Compound & Space group & Theory & Remark & Result \\
\hline
In2Se & Pn-3m & DFT (PBEsol) & - & volume per atom 49 A^3/atom \\
Ti₃Si₃N₈ & P6̄ & MACE-MPA-0 (machine-learned potential) & without LO-TO splitting & highest phonon wavenumber at q = 0 (without LO–TO splitting) 733 cm-1 \\